When substitutional Y on the Zr site in C15b ZrNi5 (sublattice concentration 1/4) is calculated with DFT (PBE), the a-axis lattice constant is 6.741 angstrom, the average bond length at the dopant site (16 nearest neighbors) is 2.875 angstrom and the change in average atomic volume is 1.688 %. When a (10-10)-oriented surface of titanium nitride (TiN) (No. 194) (10.1 Å thick layer) is calculated with DFT (PBE) (remark: doubtful: it includes the strain energy of another functional's geometry), the surface energy γ is 2.18 J m⁻². We ran PBE+D3(BJ) on a freestanding sheet of BiSb3Se2Te4 (No. 8) (2-layer) and found that its ionization potential is 4.84 eV. When substitutional Zn on the Mg site in Mg-Al compound MgAl4 (No. 2) (sublattice concentration 1/7) is calculated with DFT (PBEsol), the ΔE_sub is -0.04 eV. When a (0 1 0)-oriented surface of IrSbTe (No. 29) (12.8 Å thick layer) is calculated with DFT (r2SCAN) (remark: doubtful: it includes the strain energy of another functional's geometry), the surface energy γ is 0.84 J m⁻². When a (111) surface slab of nickel silicide (NiSi2) (ca. 9 Å thick, outermost silicon exchanged for tungsten) is calculated with DFT (PBEsol), the average nearest-neighbor distance ⟨dNN⟩ is 2.309 angstrom, the thickness between the outermost atoms is 7.918 angstrom and the nearest-neighbor distance between a substituted site and the rest of the film is 2.400 angstrom. When a freestanding sheet of Ti2WSe3Te3 is calculated with DFT (r2SCAN) (remark: doubtful: the cell and its end members may not have kept one structure), the alloy formation energy referenced to the corresponding TiSeTe and WSeTe sheets is 71.30 meV atom⁻¹. When Ta2Pt2S5ClSe2 (No. 8) (near pair) is calculated with SevenNet-l3i5 (machine-learned potential) (remark: doubtful: it includes the strain energy of another functional's geometry), the defect–defect interaction energy (negative if attractive) is -0.167 eV. When ZrTa4C5 (I4/m) is calculated with DFT (PBE), the density of states N(E) averaged over approximately EF ± 0.4 eV is 0.299 states/eV per atom. When Cd4SSe3 (Cm) is calculated with DFT (PBEsol), the average volume per atom is 27.2 Å³ per atom. We ran DFT-LDA on ZnGe2SiTe2 (No. 160) and found that its wavenumber of the lowest-lying optical phonon at the Brillouin zone centre (negative if imaginary) is 39.74 cm^-1. When a (1 1 0)-oriented surface of zinc-blende InSb (9.4 Å thick layer) is calculated with DFT (PBE), the average nearest-neighbor distance ⟨dNN⟩ is 2.856 angstrom, the slab thickness between the outermost nuclei is 7.669 angstrom and the shortest nearest-neighbor distance is 2.845 angstrom. We ran hybrid DFT (HSE06) on a neutral As interstitial in Al2AsSb (No. 156) (48-atom supercell) (remark: doubtful) and found that its net μ_spin per cell is 0.500 μB and its largest atomic spin magnetic moment is 0.063 μB. We ran DFT (PBEsol) on a freestanding sheet of TaNbCS2 and found that its calculated bandgap is 0.00 eV. When a freestanding sheet of tungsten sulfide (WS2) is calculated with DFT-LDA, the calculated largest eigenvalue gap in the neighborhood of the Fermi level is 1.800 eV and the calculated HOMO-LUMO energy gap ΔEHL is 1.800 eV. We ran DFT (PBE) on Ti3CN2 (No. 164) and found that its density of states N(E) averaged over approximately EF ± 0.4 eV is 0.377 states/eV per atom. We ran DFT (PBEsol) on AgAl5 (P2/m) and found that its density of states N(E) averaged over approximately EF ± 0.2 eV is 0.362 states/eV per atom. When BiSbTe3 (No. 12) is calculated with r2SCAN+D3(BJ) (remark: doubtful: it includes the strain energy of another functional's geometry), the formation energy is -0.19 eV per atom. When substitutional Al on the Ca site in calcium magnesium fluoride (CaMgF4) (No. 109) (sublattice concentration 1/4) is calculated with DFT (r2SCAN), the ΔE_sub is 4.60 eV. We ran DFT (PBE) on a (1 0 0)-oriented surface of strontium copper antimonide (SrCu2Sb2) (No. 129) (4.5 Å thick layer) and found that its work function Φ is 3.67 eV. When calcium magnesium fluoride (Ca3MgF8) (No. 221) is calculated with r2SCAN+D4 (remark: doubtful: it includes the strain energy of another functional's geometry), the formation energy referenced to the Fm-3m phases of CaF2 and MgF2 is 35.30 meV atom⁻¹. We ran DFT (PBEsol) on substitutional Ga on the Zn site in MgZnSiO4 (No. 24) (sublattice concentration 1/4) and found that its a-axis lattice constant is 6.518 angstrom, its length of lattice vector b is 6.889 angstrom, its unit-cell edge length c is 7.173 angstrom, its average bond length at the dopant site (4 nearest neighbors) is 1.956 angstrom and its change in average atomic volume is 1.509 %. When a freestanding sheet of Sb4Se3Te3 (No. 12) (2-layer) is calculated with PET-OMat-S+D3(BJ) (machine-learned potential), the cleavage energy Ecl is 0.39 J m⁻². We ran PET-MAD-S 1.6 (machine-learned potential) on substitutional Cl on the Te site (site 5 of 6) in a sheet of InSb3Te6 (sublattice concentration 1/12) and found that its ΔE_sub is -0.72 eV. When a (010) surface slab of cobalt boride (CoB) (ca. 11 Å thick, outermost boron exchanged for aluminum) is calculated with DFT (PBEsol), the work function Φ is 3.13 eV. When a neutral Li interstitial defect in cubic BaF2 (No. 225) (24-atom supercell) is calculated with PBE+D4, the net μ_spin per cell is 1 μB and the largest atomic spin magnetic moment is 0.318 μB. When Te substituting for Sb (next to 2 Al, 1 Ga and 1 In) in AlInGa2Sb4 (Pm) (25% Te) is calculated with DFT (PBE), the a-axis lattice constant is 6.341 angstrom, the length of lattice vector b is 4.597 angstrom, the unit-cell edge length c is 9.084 angstrom, the average bond length at the dopant site (4 nearest neighbors) is 2.853 angstrom and the change in average atomic volume is 4.636 %. We ran HSE06@PBE on a sheet of WMo2S2Se4 (Cm) (1 layer) and found that its calculated bandgap is 2.18 eV. When lanthanum copper silicide (LaCu2Si2) (No. 139) is calculated with DFT (r2SCAN), the density of states N(E) averaged over approximately EF ± 0.4 eV is 0.257 states/eV per atom. We ran DFT (PBE) on Al3AsP2 (No. 36) and found that its formation energy is -0.58 eV per atom. When a neutral vacant Ge site (site 2 of 2) in GeSi4 (No. 8) (30-atom supercell, Ge-rich conditions) is calculated with SevenNet-0 (machine-learned potential), the E_f is 2.30 eV. We ran DFT-LDA on a sheet of Mo4S3Te5 (Pm) (1 layer) (remark: doubtful) and found that its work function Φ is 5.24 eV.